Calculations on Fe6Co5Ni (Cmmm) (-1% biaxial strain in the (001) plane) with EAM (force field) yield an energy relative to the unstrained cell of 0.804 meV/atom and a mean in-plane stress, positive in tension of -1.109 GPa. With PET-OMAD-S (machine-learned potential), we obtain for ordered Ge<sub>0.5</sub>Si<sub>0.5</sub>O<sub>2</sub> (#14) (uniaxial strain ∥ [100]: +0.5%) an energy relative to the unstrained cell of 0.212 meV/atom and a uniaxial stress, positive in tension of 1.589 GPa. With GFN1-xTB (tight binding), we obtain for Ti<sub>2</sub>CN (#25) (uniaxial strain ∥ [010]: -0.8%) an energy relative to the unstrained cell of 0.642 meV/atom and a uniaxial stress, positive in tension of -2.684 GPa. With PET-OMat-S (machine-learned potential), we obtain for YNi<sub>2</sub>Al<sub>3</sub> (#191) (-4.5% isotropic strain within the (11-20) plane) an energy relative to the unstrained cell of 48.18 meV/atom and a mean in-plane stress, positive in tension of -11.33 GPa.